When P at the Te position (P_Te) in Co₂CuTe₄ (I4₁/amd) (1 out of 16) is calculated with r²SCAN, the substitution energy is 0.52 eV.

We ran PET-OMat-S (machine-learned potential) on Ti at the Al position (Ti_Al) in ordered In₀.₈Al₀.₂Sb (I4̄) (1 out of 4) and found that its substitution energy is 0.73 eV.

We ran rev-vdW-DF2 on Nb at the Ti position (Nb_Ti) (site 3 of 3) in Al₂C₂HfTi₃ (P3m1) (1 out of 12) (remark: doubtful: it includes the strain energy of another functional's geometry) and found that its substitution energy is 0.22 eV.

When S substituting for Te (4-fold site) in V4AgTe8 (I-4m2) (1 in 16) is calculated with r²SCAN, the substitution energy is -0.43 eV.

We ran PBEsol on Mg at the Mn position (Mg_Mn) (next to 6 Co and 2 Mn) in Co₃Mn₄ (R3̄) (1 out of 16) (remark: doubtful) and found that its substitution energy is 0.28 eV.

When Si substituting for Ge (next to 2 Ge, 5 Hf and 4 Mo) in Hf5Mo5Ge6 (P321) (1 in 12) is calculated with SG4 (remark: doubtful: it includes the strain energy of another functional's geometry), the substitution energy is -0.44 eV.

We ran SevenNet-0+D3(BJ) (machine-learned potential) on Ag substituting for Mg in MgO (Fm-3m) (1 in 16) and found that its substitution energy is 6.23 eV.

When Nb at the Bi position (Nb_Bi) in trirutile-type Bi₂MgO₆ (1 out of 8) is calculated with HSE06 (remark: doubtful: it includes the strain energy of another functional's geometry), the substitution energy is -7.01 eV.